r2SCAN meta-GGA predicts that La-doped Σ5 (310)[001] symmetric tilt grain boundary of bcc Mo (1 solute atom per 0.78 nm²) (remark: only its sign was checked against measurements) has a Rice-Wang change in work of separation per solute atom, solute at its most stable site on either fracture surface (negative if embrittling) of -3.65 eV and a Δ(2γ_int), solute at its most stable site on either fracture surface of -0.75 J/m2.